Relaxed structures from a DFT study of Mg on Ga's site next to a vacancy of Ga in Ga2O3 (C2/m)

They can include metastable forms and reference structures, such as a clean host or a free molecule. Learned potentials proposed many of the starting structures, and made any amorphous part.

A periodic cell (Ga66MgO102, net moment 2 μB), relaxed in HSE06:
169
Lattice="-3.3507 -4.5598 -11.2842 -1.3888 -12.1593 5.641 -10.8679 6.0797 -5.6454" pbc="T T T"
Ga -13.506 1.357 -15.247
O -12.991 -4.55 -13.5
O -12.975 1.499 -13.492
O -12.919 -1.53 -13.39
Ga -10.164 0.016 -12.957
Ga -10.175 -3.027 -12.94
O -9.189 -1.514 -12.651
O -9.193 -4.561 -12.641
Ga -13.409 -6.064 -12.37
Ga -13.333 -3.058 -12.258
Ga -13.313 0 -12.251
O -11.524 -6.081 -11.654
O -5.381 -4.51 -11.741
O -11.465 -3.062 -11.594
O -11.46 0.007 -11.596
O -13.589 -7.604 -10.948
O -7.403 -6.127 -10.874
O -13.558 -4.562 -10.925
O -7.417 -3.068 -10.941
O -13.514 -1.528 -10.849
Ga -5.513 -5.897 -10.467
Ga -11.681 -10.651 -10.272
Ga -11.708 -7.595 -10.263
Ga -11.66 -4.556 -10.235
Ga -5.541 -3.029 -10.227
Ga -11.639 -1.522 -10.202
Ga -11.625 1.531 -10.219
O -9.79 -7.59 -9.952
O -9.748 -4.557 -9.904
O -9.732 -1.516 -9.885
O -9.708 1.542 -9.929
O -3.78 -6.195 -9.832
Ga -8.804 -9.112 -9.624
Ga -8.8 -6.085 -9.626
Ga -8.747 -3.038 -9.629
Ga -8.726 0.009 -9.626
O -11.997 -12.139 -9.095
O -12.051 -9.117 -9.134
O -12.045 -6.067 -9.107
O -5.926 -4.597 -9.101
O -11.991 -3.051 -9.056
O -5.87 -1.557 -9.069
O -11.976 0.012 -9.073
O -11.988 3.039 -9.037
O -6.201 -7.579 -8.595
Ga -3.675 -7.613 -8.568
O -8.283 -12.222 -7.923
O -8.364 -9.005 -7.874
O -8.415 -6.114 -7.824
O -8.307 -3.048 -7.846
O -8.347 0.019 -7.83
Ga -11.669 -9.178 -7.352
O -6.33 -7.579 -7.41
Ga -5.421 -13.609 -7.312
Ga -5.366 -10.478 -7.329
Ga -11.644 -6.047 -7.333
Ga -5.347 -4.738 -7.339
Ga -11.545 -3.056 -7.289
Ga -5.419 -1.609 -7.297
Ga -11.48 -0.017 -7.334
O -4.285 -9 -7.206
O -4.268 -6.203 -7.191
Ga -11.525 3.049 -7.249
O -4.447 -12.078 -7.049
O -10.621 -10.615 -7.046
O -10.749 -7.61 -7.036
O -10.576 -4.587 -7.002
O -4.449 -3.143 -7.013
O -10.551 -1.548 -6.997
O -10.575 1.519 -6.968
O -10.585 4.589 -6.994
Ga -8.657 -13.638 -6.73
Mg -8.636 -10.641 -6.73
Ga -8.936 -7.623 -6.738
Ga -8.644 -4.559 -6.703
Ga -2.543 -3.08 -6.695
Ga -8.648 -1.503 -6.691
Ga -8.635 1.581 -6.665
O -6.75 -13.692 -6.01
O -6.677 -10.571 -5.99
O -12.933 -9.126 -5.98
O -12.946 -6.063 -6.018
O -6.737 -4.669 -6.034
O -6.77 -1.559 -6.009
O -6.743 1.428 -6.001
O -8.731 3.043 -5.419
O -8.782 -12.209 -5.269
O -8.726 -8.964 -5.291
O -8.766 -6.142 -5.286
O -2.676 -4.57 -5.254
O -8.807 -3.069 -5.284
O -2.704 -1.539 -5.268
O -8.843 0.001 -5.261
Ga -6.923 -12.207 -4.636
Ga -13.074 -7.618 -4.598
Ga -6.93 -2.99 -4.603
Ga -6.949 0.019 -4.592
Ga -7.051 3.039 -4.567
Ga -6.944 -9.286 -4.512
Ga -6.948 -5.94 -4.493
O -5.029 -9.159 -4.364
O -5.031 -6.072 -4.368
O -5.019 -15.313 -4.262
O -5.019 -12.225 -4.272
O -11.153 -7.577 -4.316
O -11.143 -4.535 -4.303
O -5.026 -3.046 -4.262
O -11.158 -1.445 -4.28
O -5.027 -0.013 -4.259
O -11.304 1.612 -4.201
Ga -4.045 -13.771 -3.99
Ga -4.047 -10.69 -4.007
Ga -10.13 -9.082 -4.03
Ga -4.077 -7.623 -4.048
Ga -10.171 -6.06 -3.994
Ga -4.029 -4.563 -3.989
Ga -10.179 -2.984 -4.001
Ga -4.037 -1.519 -3.971
Ga -10.177 0.131 -3.965
O -7.131 -7.602 -3.569
O -7.295 -10.735 -3.405
O -7.299 -4.486 -3.404
O -7.268 -1.509 -3.44
O -7.259 1.507 -3.421
O -9.635 -9.099 -2.289
O -3.64 -7.635 -2.262
O -3.587 -13.721 -2.209
O -3.606 -10.668 -2.228
O -9.726 -6.079 -2.224
O -3.602 -4.571 -2.203
O -9.724 -3.026 -2.227
O -3.59 -1.522 -2.183
O -3.606 1.539 -2.245
Ga -6.821 -7.616 -1.713
Ga -6.841 -1.509 -1.665
Ga -6.815 -10.71 -1.629
Ga -6.829 -4.54 -1.624
O -5.852 -9.152 -1.455
O -5.84 -6.074 -1.456
O -5.828 -12.234 -1.369
O -11.961 -4.51 -1.396
O -5.838 -3.026 -1.365
Ga -3.94 -12.19 -1.056
Ga -3.941 -9.145 -1.074
Ga -3.953 -6.139 -1.118
Ga -10.064 -4.562 -1.063
Ga -3.951 0.054 -1.112
Ga -10.03 -7.645 -1.022
Ga -3.945 -3.045 -1.039
O -2.037 -6.147 -0.46
O -2.045 -9.126 -0.375
O -8.122 -7.512 -0.425
O -8.186 -4.545 -0.38
O -2.053 -3.046 -0.299
O -4.115 -10.625 0.342
O -4.098 -7.599 0.318
O -10.241 -6.107 0.352
O -4.063 -4.537 0.38
Ga -2.174 -4.762 0.818
Ga -2.209 -10.64 1.02
Ga -2.214 -7.634 1.064
O -6.474 -9.115 1.296
O -6.404 -6.067 1.315
Ga -5.479 -10.614 1.625
Ga -5.46 -7.616 1.634
O -2.534 -12.155 2.174
O -2.519 -9.132 2.195
O -2.576 -6.065 2.176
Ga -2.027 -12.118 3.92

A periodic cell (Ga66MgO102, charge -2, net moment 2 μB), relaxed in HSE06:
169
Lattice="-3.3507 -4.5598 -11.2842 -1.3888 -12.1593 5.641 -10.8679 6.0797 -5.6454" pbc="T T T"
Ga -13.511 1.351 -15.241
O -12.944 -4.568 -13.5
O -12.956 1.504 -13.492
O -12.944 -1.523 -13.404
Ga -10.177 -3.04 -12.947
Ga -10.176 0.01 -12.947
O -9.201 -4.575 -12.657
O -9.199 -1.523 -12.647
Ga -13.412 -6.058 -12.365
Ga -13.309 -3.056 -12.275
Ga -13.322 -0.004 -12.265
O -11.52 -6.091 -11.653
O -5.393 -4.535 -11.691
O -11.462 -3.062 -11.595
O -11.468 0.006 -11.588
O -13.583 -7.607 -10.938
O -7.45 -6.083 -10.928
O -13.544 -4.574 -10.912
O -7.43 -3.054 -10.932
O -13.503 -1.526 -10.841
Ga -5.558 -5.967 -10.36
Ga -11.684 -10.652 -10.257
Ga -11.697 -7.596 -10.265
Ga -11.665 -4.558 -10.224
Ga -5.538 -3.044 -10.224
Ga -11.652 -1.509 -10.19
Ga -11.638 1.537 -10.212
O -9.784 -7.583 -9.975
O -9.76 -4.543 -9.915
O -9.747 -1.505 -9.883
O -9.731 1.54 -9.916
O -3.754 -6.178 -9.839
Ga -8.812 -9.113 -9.646
Ga -8.804 -6.073 -9.636
Ga -8.76 -3.027 -9.625
Ga -8.738 0.017 -9.62
O -12.006 -12.147 -9.082
O -12.022 -9.109 -9.118
O -5.901 -7.629 -9.11
O -12.024 -6.075 -9.089
O -5.948 -4.577 -9.085
O -11.999 -3.045 -9.053
O -5.858 -1.551 -9.072
O -11.991 0.021 -9.054
O -11.996 3.049 -9.039
Ga -3.745 -7.618 -8.558
O -8.295 -12.235 -7.902
O -8.392 -9.028 -7.898
O -6.32 -7.75 -7.853
O -8.421 -6.07 -7.849
O -8.336 -3.028 -7.843
O -8.347 0.022 -7.829
Ga -5.42 -13.588 -7.301
Ga -5.389 -10.43 -7.313
Ga -11.611 -9.153 -7.332
Ga -11.599 -6.065 -7.311
Ga -5.375 -4.763 -7.332
Ga -11.562 -3.039 -7.283
Ga -5.409 -1.617 -7.3
Ga -11.52 0.006 -7.299
O -4.234 -9.029 -7.185
O -4.269 -6.195 -7.178
Ga -11.538 3.059 -7.244
O -4.447 -12.056 -7.042
O -10.623 -10.632 -7.034
O -10.666 -7.603 -7.02
O -10.591 -4.563 -6.999
O -4.441 -3.155 -7.022
O -10.573 -1.526 -6.993
O -10.576 1.53 -6.983
O -10.587 4.597 -6.996
Ga -8.664 -13.652 -6.709
Mg -8.642 -10.638 -6.717
Ga -8.792 -7.606 -6.725
Ga -8.661 -4.551 -6.697
Ga -2.532 -3.084 -6.702
Ga -8.66 -1.495 -6.682
Ga -8.643 1.584 -6.662
O -6.751 -13.691 -6.003
O -6.685 -10.59 -5.982
O -12.916 -9.112 -5.985
O -12.931 -6.064 -6.01
O -6.752 -4.608 -6.042
O -6.765 -1.558 -6.017
O -6.738 1.429 -6.011
O -8.733 3.038 -5.412
O -8.792 -12.217 -5.256
O -8.776 -9.011 -5.284
O -8.836 -6.077 -5.289
O -2.667 -4.56 -5.258
O -8.824 -3.046 -5.283
O -2.699 -1.531 -5.272
O -8.835 -0.005 -5.265
Ga -6.921 -12.183 -4.634
Ga -6.948 -9.211 -4.56
Ga -13.075 -7.607 -4.589
Ga -6.948 -6.056 -4.589
Ga -6.925 -3.041 -4.625
Ga -6.943 0 -4.608
Ga -7.051 3.038 -4.567
O -5.014 -15.309 -4.255
O -5.009 -12.221 -4.267
O -5.016 -9.155 -4.329
O -11.17 -7.57 -4.289
O -5.015 -6.08 -4.345
O -11.165 -4.519 -4.279
O -5.016 -3.049 -4.278
O -11.155 -1.441 -4.265
O -5.025 -0.014 -4.27
O -11.255 1.591 -4.211
Ga -4.045 -13.769 -3.985
Ga -4.043 -10.684 -3.996
Ga -10.146 -9.079 -4.022
Ga -4.063 -7.621 -4.032
Ga -10.185 -6.048 -3.979
Ga -4.029 -4.571 -3.994
Ga -10.182 -2.98 -3.994
Ga -4.038 -1.523 -3.981
Ga -10.165 0.134 -3.958
O -7.207 -7.618 -3.478
O -7.276 -4.554 -3.452
O -7.257 -1.537 -3.458
O -7.27 -10.7 -3.423
O -7.255 1.493 -3.431
O -9.665 -9.1 -2.276
O -3.582 -13.717 -2.207
O -3.598 -10.664 -2.213
O -3.624 -7.622 -2.237
O -9.744 -6.077 -2.206
O -3.59 -4.572 -2.216
O -9.727 -3.029 -2.219
O -3.592 -1.523 -2.203
O -3.613 1.519 -2.223
Ga -6.819 -7.622 -1.671
Ga -6.837 -4.566 -1.67
Ga -6.846 -1.527 -1.678
Ga -6.81 -10.704 -1.648
O -5.823 -12.233 -1.373
O -5.839 -9.157 -1.407
O -5.835 -6.082 -1.421
O -11.974 -4.503 -1.382
O -5.844 -3.046 -1.398
Ga -3.93 -12.187 -1.051
Ga -3.936 -9.132 -1.057
Ga -3.947 -6.112 -1.085
Ga -3.942 -3.051 -1.061
Ga -3.952 0.021 -1.078
Ga -10.04 -7.645 -1.014
Ga -10.068 -4.564 -1.049
O -2.05 -9.115 -0.36
O -8.13 -7.525 -0.388
O -2.048 -6.11 -0.404
O -8.179 -4.55 -0.39
O -2.07 -3.037 -0.344
O -4.101 -7.603 0.343
O -4.1 -4.56 0.338
O -4.107 -10.631 0.363
O -10.235 -6.096 0.365
Ga -2.203 -4.679 0.929
Ga -2.215 -10.628 1.042
Ga -2.214 -7.599 1.081
O -6.474 -9.122 1.322
O -6.415 -6.08 1.331
Ga -5.475 -10.621 1.644
Ga -5.459 -7.62 1.654
O -2.542 -12.145 2.197
O -2.525 -9.112 2.208
O -2.592 -6.067 2.203
Ga -2.056 -12.115 3.959

A periodic cell (Ga66MgO102, charge -1, net moment 1 μB), relaxed in HSE06:
169
Lattice="-3.3507 -4.5598 -11.2842 -1.3888 -12.1593 5.641 -10.8679 6.0797 -5.6454" pbc="T T T"
Ga -13.535 1.508 -15.247
O -13.083 -4.557 -13.506
O -13.073 -1.523 -13.489
O -13.092 1.507 -13.477
Ga -10.167 -3.025 -12.959
Ga -10.164 0.031 -12.947
O -9.18 -4.544 -12.665
O -9.185 -1.502 -12.664
Ga -13.389 -6.089 -12.35
Ga -13.408 -3.047 -12.339
Ga -13.403 -0.004 -12.313
O -11.524 -6.013 -11.705
O -11.514 -3.017 -11.665
O -5.388 -4.562 -11.634
O -11.511 0.01 -11.648
O -13.616 -7.578 -10.954
O -7.428 -6.078 -10.945
O -13.573 -4.547 -10.928
O -7.433 -3.032 -10.926
O -13.571 -1.513 -10.917
Mg -11.667 -7.606 -10.264
Ga -11.653 -4.528 -10.292
Ga -11.684 -10.609 -10.205
Ga -5.555 -6.086 -10.239
Ga -5.552 -3.037 -10.23
Ga -11.677 -1.511 -10.226
Ga -11.668 1.534 -10.246
O -3.639 -6.099 -9.932
O -9.754 -4.554 -9.916
O -9.758 -1.496 -9.932
O -9.749 1.575 -9.907
O -9.742 -7.593 -9.835
Ga -8.774 -9.107 -9.62
Ga -8.771 -6.083 -9.644
Ga -8.782 -3.021 -9.637
Ga -8.787 0.036 -9.629
O -12.01 -12.164 -9.081
O -5.869 -7.615 -9.088
O -12.119 -5.967 -9.101
O -5.874 -4.563 -9.08
O -11.982 -3.035 -9.089
O -5.879 -1.513 -9.077
O -11.996 0.013 -9.083
O -11.998 3.052 -9.078
O -12.04 -9.153 -9.036
O -8.202 -6.093 -7.917
O -8.288 -3.027 -7.876
O -8.342 -0.007 -7.853
O -8.335 -12.146 -7.842
O -8.317 -9.116 -7.838
Ga -5.426 -13.677 -7.296
Ga -5.436 -10.646 -7.313
Ga -11.62 -9.073 -7.293
Ga -5.421 -7.6 -7.31
Ga -5.427 -4.563 -7.302
Ga -11.555 -3.174 -7.306
Ga -5.418 -1.502 -7.3
Ga -11.546 -0.052 -7.307
Ga -11.553 3.02 -7.304
O -10.557 4.556 -7.062
O -4.445 -12.158 -7.022
O -10.587 -10.598 -6.996
O -4.448 -9.125 -7.016
O -4.441 -6.083 -7.02
O -10.505 -4.636 -6.98
O -4.453 -3.038 -7.016
O -10.585 -1.588 -7.033
O -10.579 1.494 -7.014
O -10.581 -7.595 -6.764
Ga -8.592 -4.572 -6.767
Ga -8.662 -13.67 -6.689
Ga -8.676 -10.627 -6.673
Ga -8.564 -7.577 -6.713
Ga -2.554 -3.043 -6.687
Ga -8.682 -1.539 -6.687
Ga -8.666 1.511 -6.711
O -6.772 -13.68 -6.004
O -6.767 -10.649 -6.006
O -12.955 -9.139 -6.005
O -6.741 -7.61 -5.995
O -6.76 -4.547 -6.008
O -6.775 -1.505 -6.018
O -6.78 1.527 -6.023
O -12.878 -6.074 -5.853
Ga -10.869 -5.941 -5.649
O -8.863 -6.077 -5.443
O -8.825 -12.153 -5.277
O -8.781 -9.134 -5.268
O -2.715 -4.572 -5.26
O -8.816 -3.037 -5.282
O -2.737 -1.532 -5.284
O -8.836 -0.006 -5.29
O -8.835 3.028 -5.277
Ga -6.933 -12.154 -4.595
Ga -6.927 -9.125 -4.586
Ga -13.161 -7.582 -4.587
Ga -7.048 -6.073 -4.581
Ga -6.958 -3.038 -4.602
Ga -6.953 0 -4.612
Ga -6.933 3.044 -4.598
O -11.157 -7.582 -4.544
O -5.031 -15.204 -4.267
O -5.026 -12.153 -4.263
O -5.027 -9.117 -4.266
O -5.077 -6.078 -4.274
O -11.23 -4.634 -4.322
O -5.049 -3.04 -4.269
O -11.143 -1.591 -4.273
O -5.045 0.011 -4.272
O -11.151 1.489 -4.281
Ga -4.039 -13.68 -3.985
Ga -4.035 -10.634 -3.981
Ga -10.13 -9.041 -4.005
Ga -4.066 -7.579 -3.988
Ga -4.076 -4.57 -3.984
Ga -10.177 -3.175 -4.003
Ga -4.072 -1.516 -3.987
Ga -10.181 -0.055 -3.993
Ga -10.18 3.014 -3.975
O -7.269 -10.643 -3.424
O -7.294 -7.602 -3.432
O -7.294 -4.555 -3.439
O -7.27 -1.511 -3.449
O -7.28 1.525 -3.448
O -3.586 -13.685 -2.207
O -3.59 -10.624 -2.205
O -9.756 -9.095 -2.217
O -3.592 -7.587 -2.218
O -9.691 -6.082 -2.158
O -3.597 -4.557 -2.211
O -9.728 -3.063 -2.225
O -3.608 -1.525 -2.214
O -3.594 1.529 -2.207
Ga -6.79 -10.649 -1.653
Ga -6.819 -7.599 -1.661
Ga -6.834 -4.566 -1.664
Ga -6.828 -1.505 -1.673
O -5.796 -12.159 -1.365
O -5.829 -9.113 -1.37
O -5.832 -6.081 -1.376
O -11.963 -4.572 -1.388
O -5.857 -3.04 -1.355
Ga -3.819 -12.151 -1.071
Ga -3.934 -3.041 -1.052
Ga -3.92 0.001 -1.056
Ga -3.912 -9.109 -1.049
Ga -10.069 -7.627 -0.984
Ga -3.921 -6.08 -1.049
Ga -10.072 -4.511 -0.994
O -2.047 -9.116 -0.379
O -8.174 -7.605 -0.375
O -2.026 -6.089 -0.371
O -8.194 -4.658 -0.412
O -2.031 -3.044 -0.374
O -4.106 -10.626 0.366
O -4.082 -7.595 0.36
O -10.237 -6.098 0.393
O -4.078 -4.563 0.359
Ga -2.176 -7.626 1.028
Ga -2.192 -4.577 1.035
Ga -2.274 -10.657 1.116
O -6.416 -9.108 1.368
O -6.406 -6.073 1.372
Ga -5.441 -10.635 1.658
Ga -5.419 -7.59 1.661
O -2.573 -9.114 2.225
O -2.526 -6.096 2.193
O -2.64 -12.188 2.277
Ga -2.087 -12.167 4.001

A periodic cell (Ga66MgO102, charge -2, net moment 2 μB), relaxed in HSE06:
169
Lattice="-3.3507 -4.5598 -11.2842 -1.3888 -12.1593 5.641 -10.8679 6.0797 -5.6454" pbc="T T T"
Ga -13.502 -1.375 -15.249
O -13.089 -4.554 -13.487
O -13.007 -1.511 -13.488
O -13.146 1.519 -13.406
Ga -10.193 -3.06 -12.962
Ga -10.197 -0.001 -12.954
O -9.245 -4.571 -12.691
O -9.218 -1.521 -12.677
Ga -13.435 -6.086 -12.318
Ga -13.412 -3.025 -12.348
Ga -13.361 -0.009 -12.271
O -11.54 -6.087 -11.661
O -11.533 -3.036 -11.645
O -11.498 0.001 -11.615
O -5.311 -4.557 -11.398
O -13.571 -7.598 -10.905
O -7.472 -6.158 -10.914
O -13.581 -4.567 -10.924
O -7.47 -2.957 -10.919
O -13.561 -1.52 -10.9
Ga -5.658 -6.205 -10.273
Ga -11.683 -4.559 -10.263
Ga -5.652 -2.905 -10.281
Ga -11.796 -10.637 -10.232
Ga -11.706 -7.601 -10.247
Ga -11.678 -1.519 -10.221
Ga -11.676 1.524 -10.174
O -9.803 -7.618 -9.912
O -3.703 -5.946 -9.866
O -9.775 -4.557 -9.93
O -9.779 -1.502 -9.915
O -9.76 1.525 -9.914
Ga -8.807 -9.134 -9.633
Ga -8.815 -6.097 -9.65
Ga -8.801 -3.028 -9.641
Ga -8.769 0.005 -9.626
O -5.847 -4.554 -9.189
O -12.037 -12.162 -9.089
O -12.051 -9.118 -9.081
O -5.913 -7.629 -9.054
O -12.002 -6.065 -9.087
O -12.009 -3.044 -9.075
O -5.914 -1.481 -9.063
O -11.956 3.076 -9.055
O -12.01 -0.003 -9.05
Ga -4.089 -4.561 -8.326
O -8.349 -12.137 -7.862
O -8.351 -9.127 -7.854
O -8.336 -6.093 -7.885
O -8.337 -3.018 -7.874
O -8.353 0.019 -7.846
Ga -5.409 -10.632 -7.289
Ga -11.567 -9.119 -7.321
Ga -5.41 -7.498 -7.288
Ga -11.527 -6.062 -7.319
Ga -11.523 -3.032 -7.307
Ga -5.418 -1.628 -7.292
Ga -11.551 0.048 -7.28
Ga -11.538 3.18 -7.278
O -4.353 -6.036 -7.117
O -4.35 -3.081 -7.123
O -4.47 -12.191 -7.014
O -10.593 -10.643 -7.017
O -4.452 -9.081 -7.008
O -10.581 -7.606 -7.022
O -10.534 -4.549 -7.011
O -10.581 -1.489 -7.016
O -10.592 1.587 -7.012
O -10.531 4.642 -6.887
Ga -8.688 -13.681 -6.735
Ga -8.673 -10.637 -6.688
Ga -8.657 -7.593 -6.702
Ga -8.562 -4.558 -6.725
Ga -8.664 -1.514 -6.687
Ga -8.684 1.538 -6.674
Ga -2.493 -3.032 -6.631
O -6.772 -13.659 -6.016
O -6.762 -10.637 -6.003
O -12.874 -9.111 -5.985
O -6.766 -7.608 -6.021
O -12.878 -6.064 -6.029
O -6.775 -1.512 -6.027
O -6.777 1.513 -6.021
O -6.87 -4.56 -5.898
O -8.823 -12.141 -5.288
O -8.824 -9.131 -5.284
O -8.86 -6.148 -5.312
O -8.875 -2.971 -5.294
O -2.67 -1.489 -5.253
O -8.837 0.027 -5.285
O -8.824 3.047 -5.27
O -2.656 -4.54 -5.181
Ga -6.917 -12.14 -4.601
Ga -6.922 -9.104 -4.609
Ga -13.032 -7.622 -4.627
Ga -6.945 -6.027 -4.644
Ga -6.951 -3.098 -4.644
Ga -6.93 -0.019 -4.608
Ga -6.952 3.036 -4.608
O -5.01 -9.157 -4.265
O -5.023 -6.107 -4.289
O -11.157 -4.544 -4.253
O -5.031 -3.035 -4.311
O -11.162 -1.463 -4.272
O -5.014 0.003 -4.282
O -11.14 1.612 -4.251
O -5.092 -15.329 -4.226
O -5.007 -12.246 -4.249
O -11.16 -7.585 -4.246
Ga -4.027 -13.822 -3.958
Ga -4.046 -10.702 -3.978
Ga -10.165 -9.113 -3.993
Ga -4.049 -7.62 -3.968
Ga -10.154 -6.064 -4.01
Ga -4.079 -4.565 -4.003
Ga -10.178 -2.993 -3.996
Ga -4.047 -1.531 -3.961
Ga -10.17 0.07 -3.983
O -7.245 -7.596 -3.459
O -7.285 -1.546 -3.475
O -7.282 1.512 -3.46
O -7.252 -10.636 -3.441
O -7.302 -4.567 -3.386
O -9.604 -6.076 -2.285
O -3.523 -13.689 -2.2
O -3.591 -10.65 -2.202
O -9.704 -9.12 -2.223
O -3.589 -7.608 -2.192
O -3.624 -4.58 -2.211
O -9.732 -3.021 -2.22
O -3.536 -1.588 -2.235
O -3.544 1.593 -2.24
Ga -6.813 -10.685 -1.659
Ga -6.818 -7.617 -1.68
Ga -6.848 -1.522 -1.694
Ga -6.82 -4.578 -1.641
O -5.832 -12.213 -1.376
O -5.833 -9.146 -1.377
O -5.834 -6.103 -1.352
O -5.858 -3.042 -1.368
O -11.924 -4.621 -1.248
Ga -3.92 -12.177 -1.063
Ga -9.998 -7.577 -1.11
Ga -10.002 -4.573 -1.117
Ga -3.948 -3.035 -1.09
Mg -3.918 0 -1.066
Ga -3.927 -9.126 -1.048
Ga -3.927 -6.076 -1.037
O -2.023 -9.112 -0.376
O -8.154 -7.615 -0.379
O -8.168 -4.553 -0.356
O -2.039 -3.054 -0.362
O -2.034 -6.068 -0.346
Ga -12.215 -6.072 -0.01
O -10.251 -6.078 0.212
O -4.073 -10.651 0.37
O -4.084 -7.61 0.383
O -4.094 -4.583 0.373
Ga -2.169 -10.595 0.992
Ga -2.201 -7.586 1.075
Ga -2.19 -4.567 1.059
O -6.431 -9.114 1.342
O -6.471 -6.077 1.366
Ga -5.47 -7.584 1.648
Ga -5.433 -10.624 1.671
O -2.568 -12.141 2.166
O -2.482 -9.126 2.207
O -2.526 -6.07 2.223
Ga -2.054 -9.23 3.99

A periodic cell (Ga66MgO102, charge -3, net moment 1 μB), relaxed in HSE06:
169
Lattice="-3.3507 -4.5598 -11.2842 -1.3888 -12.1593 5.641 -10.8679 6.0797 -5.6454" pbc="T T T"
Ga -13.526 1.501 -15.248
O -13.094 -4.57 -13.504
O -13.084 -1.534 -13.49
O -13.109 1.495 -13.468
Ga -10.157 -3.015 -12.957
Ga -10.162 0.061 -12.93
O -9.171 -4.538 -12.661
O -9.189 -1.487 -12.645
Ga -13.388 -6.126 -12.349
Ga -13.417 -3.058 -12.343
Ga -13.413 -0.012 -12.314
O -11.516 -5.994 -11.712
O -11.512 -3.012 -11.667
O -5.374 -4.558 -11.641
O -11.516 0.004 -11.642
O -13.601 -7.569 -10.979
O -7.422 -6.07 -10.948
O -13.577 -4.534 -10.933
O -7.429 -3.027 -10.918
O -13.579 -1.519 -10.914
Mg -11.663 -7.62 -10.252
Ga -11.649 -4.527 -10.298
Ga -11.71 -10.594 -10.184
Ga -5.549 -6.085 -10.244
Ga -5.537 -3.04 -10.237
Ga -11.678 -1.51 -10.223
Ga -11.672 1.544 -10.247
O -9.714 -7.58 -9.879
O -3.647 -6.108 -9.9
O -9.749 -4.542 -9.917
O -9.756 -1.48 -9.923
O -9.766 1.594 -9.893
Ga -8.784 -9.107 -9.622
Ga -8.763 -6.071 -9.634
Ga -8.779 -3.007 -9.63
Ga -8.793 0.067 -9.617
O -12.011 -12.165 -9.053
O -5.876 -7.62 -9.095
O -12.157 -5.965 -9.133
O -5.865 -4.559 -9.083
O -11.97 -3.038 -9.085
O -5.873 -1.517 -9.074
O -12.002 0.008 -9.081
O -12.062 3.027 -9.057
O -12.04 -9.148 -9.002
O -8.274 -9.133 -7.855
O -8.141 -6.062 -7.93
O -8.292 -3.019 -7.87
O -8.337 -12.142 -7.833
O -8.35 0.006 -7.841
Ga -5.423 -13.685 -7.301
Ga -5.447 -10.648 -7.316
Ga -11.545 -8.977 -7.273
Ga -5.45 -7.604 -7.311
Ga -5.431 -4.564 -7.301
Ga -11.542 -3.199 -7.294
Ga -5.402 -1.509 -7.299
Ga -11.549 -0.061 -7.308
Ga -11.56 3.013 -7.299
O -4.451 -12.157 -7.031
O -10.578 -10.577 -6.982
O -4.462 -9.126 -7.024
O -4.457 -6.093 -7.014
O -10.506 -4.658 -6.968
O -4.442 -3.044 -7.012
O -10.586 -1.595 -7.031
O -10.587 1.485 -7.009
O -10.583 4.528 -6.994
O -10.503 -7.515 -6.939
Ga -8.61 -7.567 -6.765
Ga -8.609 -4.576 -6.756
Ga -8.667 -13.661 -6.678
Ga -8.684 -10.61 -6.664
Ga -2.524 -3.044 -6.692
Ga -8.681 -1.531 -6.68
Ga -8.668 1.544 -6.701
O -6.774 -13.674 -6.003
O -6.773 -10.654 -6.004
O -12.933 -9.14 -6.008
O -6.768 -7.624 -6.005
O -6.76 -4.529 -6.009
O -6.765 -1.502 -6.022
O -6.768 1.505 -6.018
O -12.904 -6.085 -5.862
Ga -10.866 -6.085 -5.64
O -8.845 -6.074 -5.441
O -8.828 -12.152 -5.263
O -8.812 -9.135 -5.255
O -2.718 -4.584 -5.26
O -8.811 -3.029 -5.282
O -2.723 -1.545 -5.282
O -8.835 -0.016 -5.281
O -8.828 3.001 -5.277
Ga -6.929 -12.158 -4.593
Ga -6.957 -9.122 -4.592
Ga -7.084 -6.078 -4.568
Ga -6.951 -3.037 -4.605
Ga -6.942 0.008 -4.617
Ga -6.946 3.063 -4.6
Ga -13.134 -7.582 -4.539
O -11.248 -7.526 -4.368
O -11.246 -4.634 -4.39
O -5.026 -15.207 -4.256
O -5.019 -12.164 -4.27
O -5.038 -9.126 -4.278
O -5.089 -6.079 -4.283
O -5.038 -3.037 -4.275
O -11.148 -1.601 -4.281
O -5.028 0.008 -4.267
O -11.155 1.481 -4.278
Ga -4.009 -13.69 -4.014
Ga -4.038 -10.638 -3.987
Ga -10.197 -8.958 -4.006
Ga -4.089 -7.584 -3.994
Ga -4.082 -4.575 -3.987
Ga -10.189 -3.206 -4.022
Ga -4.052 -1.52 -3.989
Ga -10.185 -0.068 -3.993
Ga -10.168 3.009 -3.992
O -7.252 -1.503 -3.452
O -7.254 -10.653 -3.423
O -7.277 -7.615 -3.433
O -7.274 -4.543 -3.441
O -7.267 1.526 -3.444
O -9.711 -3.063 -2.254
O -3.593 -13.69 -2.221
O -3.602 -10.624 -2.21
O -9.739 -9.106 -2.226
O -3.609 -7.588 -2.225
O -3.609 -4.568 -2.213
O -3.613 -1.53 -2.21
O -3.604 1.538 -2.195
O -9.645 -6.084 -2.143
Ga -6.868 -4.574 -1.652
Ga -6.816 -1.503 -1.673
Ga -6.785 -10.652 -1.649
Ga -6.861 -7.594 -1.649
O -5.786 -12.162 -1.362
O -5.839 -9.107 -1.373
O -5.848 -6.085 -1.38
O -11.963 -4.556 -1.37
O -5.854 -3.045 -1.38
Ga -3.802 -12.164 -1.075
Ga -3.924 -9.111 -1.052
Ga -10.022 -7.533 -1.12
Ga -10.001 -4.615 -1.119
Ga -3.944 -3.048 -1.052
Ga -3.902 0.001 -1.055
Ga -3.941 -6.085 -1.049
O -2.06 -9.102 -0.398
O -2.034 -6.095 -0.377
O -2.045 -3.059 -0.368
O -8.15 -7.65 -0.321
O -8.15 -4.599 -0.342
O -4.108 -10.615 0.362
O -4.094 -7.592 0.362
O -10.219 -6.105 0.439
O -4.086 -4.574 0.354
Ga -2.179 -7.636 1.019
Ga -2.196 -4.581 1.031
Ga -2.265 -10.673 1.105
O -6.414 -9.115 1.389
O -6.414 -6.075 1.385
Ga -5.429 -10.635 1.664
Ga -5.43 -7.59 1.669
O -2.577 -9.117 2.218
O -2.525 -6.103 2.186
O -2.696 -12.166 2.294
Ga -2.037 -12.17 3.986
